First-principles data

amorphous oxide with a metal composition of In:Ga:Zn = 2:3:1, Zn atom (bonded to 4 O; to 5 O without the defect; 2.34 Å from the defect) at an O vacancy holding one H (charge +1; as H on metal; the missing O was bonded to 2 In, 1 Ga and 1 Zn; nearest metals Ga at 2.1 Å, In at 2.2 Å, Zn at 2.3 Å, In at 2.9 Å and Ga at 3.5 Å) by r2SCAN (remark: not checked against measurements; a learned potential made the glass; without the cell's charged background, about 0.2 eV higher per unit of positive charge; with the core hole its sign may differ) => initial-state Zn 1s binding-energy shift (relative to its element's mean in the defect-free film) 0.01 eV, initial-state Zn 1s binding-energy shift (relative to the same atom without the defect) 0.46 eV